Mg2ZnSn [P4/mmm, tetragonal] by r²SCAN => volume 20 A^3/atom
K2MnU2Te6 [C2/m, monoclinic] by r2SCAN+rVV10 => transport spin polarization Pt 100 %
Ca2Ni3RuAs4 [P-4m2] by r²SCAN => unsigned quadrupole coupling constant (QCC) of Ru 43.7 MHz, highest pure quadrupole resonance frequency of ruthenium 13.1 MHz
SrMnNiGe2 [I-4m2, tetragonal] by r²SCAN => stiffness coefficient c11 148 GPa, stiffness coefficient c12 31.7 GPa, stiffness coefficient c13 47.6 GPa, stiffness coefficient c33 107 GPa, stiffness coefficient c44 51.1 GPa, stiffness coefficient c66 37.1 GPa
Mo2FePt [P4/mmm, tetragonal] by r²SCAN => L* value 83, CIE a* 2, CIELAB b* (+ yellow, − blue) -1, C* (CIELAB color) 2
MgZn2-type Mo2Ni3Si by r²SCAN => maximum local spin magnetic moment μ_spin within a sphere 0.43 Bohr magnetons
CsSn2MoF8 [P-1, triclinic] by r2SCAN+U => electron effective mass along a direction 5° from the reciprocal axis c* 0.43 m_0, electron effective mass at 3° from [110] 1.6 m_0, electron effective mass at 6° from [1−10] 2.0 m_0
HoPS [Pnma, orthorhombic] by r²SCAN => stiffness coefficient c11 196 GPa, stiffness coefficient c12 15.7 GPa, stiffness coefficient c13 51.5 GPa, stiffness coefficient c22 222 GPa, stiffness coefficient c23 41.8 GPa, stiffness coefficient c33 172 GPa
Pb3TeO4I2 [Amm2, orthorhombic] by r²SCAN => energy above hull (E_hull) 0.0 meV atom⁻¹, energy of cohesion 3.60 eV/atom, calculated density 7.79 g/cm³, SOC-corrected formation energy -1.041 eV/atom [experiment: Pb3TeO4I2 (tetragonal): density = 7.73 g/cm³ (powder, X-ray density)]
GdPaMn4Si4 [P4/mmm, tetragonal] by r²SCAN => 5d orbital population per Gd atom (occupied states) 2.3, centroid of the occupied Gd 5d PDOS (EF = 0) -2.85 eV, 4f orbital population per Gd atom (occupied states) 7.1, centroid of the occupied Gd 4f PDOS (EF = 0) -5.16 eV, 6d orbital population per Pa atom (occupied states) 3.5, centroid of the occupied Pa 6d PDOS (EF = 0) -3.03 eV
Ba2N [P-3m1] by r2SCAN+rVV10 => electron population outside the atomic regions per formula unit 0.09
La2Ag2O2SeS [P4mm, tetragonal] by r²SCAN => slope of Eg versus pressure 29.7 meV/GPa, calculated dE_g/d ln V -2.21 eV, calculated hydrostatic deformation potential of the lowest direct gap (dE/d ln V) -2.21 eV, bulk modulus (K) 74.4 GPa